Computed values

crystal & space group & method & V_zz(Cl) [10²¹ V/m²] & field-gradient asymmetry (V_xx − V_yy)/V_zz at the Cl nucleus & ³⁵Cl nuclear quadrupole resonance frequency [MHz] & ³⁵Cl nuclear quadrupole coupling constant [MHz] \\
\hline
orthorhombic chlorine azide (N₃Cl) & Cmc2₁ & r2SCAN+D4 & 54.66 & 0.02 & 54.00 & 107.99 \\